DFT-PBE gives a slab model of the (110) surface of CuPtHf2 (about 9 Å thick, with Au for the outermost Cu) an average nearest-neighbor distance ⟨dNN⟩ of 2.791 Å, a distance between the outermost atomic planes of 7.323 Å and a nearest-neighbor distance between a substituted site and the rest of the film of 2.816 Å.
PBE+D3(BJ) gives SbTaSe4 (Cm) a formation energy from the elements of -0.38 eV atom⁻¹.
HSE06+D3(BJ) predicts that the (11-20) face of Ga2SiTe (P3m1) (4.1 Å film) has an EA of 3.56 eV.
DFT (LDA) gives a Te atom occupying a Se lattice site (Te_Se) (next to 3 Hf) in SnHfSe4 (P-3m1) (1 in 16) (remark: doubtful: it includes the strain energy of another functional's geometry) a substitution energy E_sub of 0.80 eV.
DFT-PBEsol gives NiPdRuSi6 (I4mm) (remark: doubtful: it includes the strain energy of another functional's geometry) a formation energy from the elements of -0.36 eV atom⁻¹.
DFT-PBEsol gives NiPdSi (P-62m) a DOS near EF (about ±0.4 eV) of 0.274 states/eV per atom.
DFT-PBE gives the (100) surface of FeB-type TiSi (Pnma) (9.8 Å film) a work function of 2.98 eV.
DFT-PBE predicts that the (100) face of ordered Hf0.5Zr0.5Se2 (I-4m2) (5.3 Å film) has a computed minimum direct band gap of 0.937 eV.
DFT-PBE predicts that the neutral Hf vacancy (V_Hf) in a sheet of ZrHf2S4Te2 (36-atom cell) has an EA of 5.58 eV.
DFT-PBE predicts that the (11-20) surface of AlBN2 (P3m1) (7.1 Å film) (remark: doubtful: it includes the strain energy of another functional's geometry) has a surface energy γ of 0.96 J/m².
DFT-PBEsol gives IrGa3 (P42/mnm) a volume per atom of 17.4 Å³ per atom.
DFT (LDA) gives Ga6AlScO12 (P1) a hole effective mass mh* harmonically averaged over directions of 4.617 mₑ.